DFT results

short-circuited Mo(110)/Hf₀.₅Zr₀.₅O₂(001)/Mo(110) capacitor with a polar Pca2_1 film, abrupt-interface single-domain slab with 8 cation planes, ordered cation arrangement, film lattice imposed in plane on bcc Mo, zero of polarization at cubic fluorite, 1/6 O inserted at the top interface per topmost cation, P toward the bottom electrode
functional: HSE06 band edges on the r2SCAN+rVV10 line-up
remark: this method missed its lab check
electron barrier Φe at the interface with negative bound polarization charge: 1.88 eV
electron SBH at the interface on the head side of the polarization vector: 1.96 eV
p-type SBH (polarization away from the interface): 3.88 eV
hole Schottky barrier height with polarization pointing toward the interface: 3.81 eV